First-principles data

rev-vdW-DF2 gives Cp adsorbed on Ir(211) precovered with 5.5 O per nm² (1.09 nm² cell) a shortest C–Ir bond length between adsorbate and surface of 2.14 angstrom and a maximum C-C bond length within the adsorbate of 1.48 angstrom.